DFT results

| Compound | Space group | Case | Method | Result |
|---|---|---|---|---|
| Hf₃GeN | Cmcm | - | PBEsol | density 13.06 g/cm^3; DOS at EF 0.40 per eV per atom |
| BaSiAs₂ | I4̄2d | - | r²SCAN+rVV10 | E_f -0.8 eV/atom |
| NiSeO₃·H₂O | Ama2 | - | r²SCAN+U | E_f -1.1 eV/atom |
| LiAlSiI₆Br₂ | P2₁3 | - | r2SCAN | density 3.51 g/cm^3; decomposition energy ΔEd (compound minus competing phases) 39 meV/atom; cohesive energy 2.65 eV/atom |
| CdV₂O₂Cl₄ | P2₁/c | - | r²SCAN+rVV10 | maximum magnetic moment on an individual atom 1.48 μ_B; volume magnetization μ0M 0.00 T; E(lowest non-FM order) − E(FM) -16 meV per magnetic atom |
| Ni₄GeAs₃ | P6₃/mmc | - | r2SCAN | magnetization M 0.0 μ_B/atom |
| Zr₆BeAs₂ | P6̄2m | - | r2SCAN | magnetization M 0.0 μ_B/atom |
| NaLuSe₂ | R3̄m | - | DD-r²SCANH with spin-orbit coupling | offset of the lowest direct gap above the band gap computed with DD-r²SCANH 1.26 eV |
| PbLuAgF₆ | P312 | - | HSE06 | calculated Eg^dir 5.32 eV; density 6.17 g/cm^3; decomposition energy ΔEd (compound minus competing phases) 43 meV/atom |
| NaCl-type tin selenide | - | (210)-oriented surface | PBE | γ_surf 0.2 J/m^2 |
| RbLuO₂ | R3̄m | - | HSE06 | calculated Eg^dir 5.14 eV |
| KTl2(CO3)Cl | P63/mmc | - | r²SCAN+rVV10 | shear modulus μ 13 GPa; modulus of elasticity in tension 34 GPa |